Computed values

formula	symmetry	method	result
BaMnTcO6	P312	r2SCAN+U	in-plane (ab) electron effective mass 3.8 m_e; me* along c 18 m_e
AgCu₂Pd₅Ca₂	#127	r²SCAN	ρλ product along the least favorable axis 31.8 ×10⁻¹⁶ Ω m²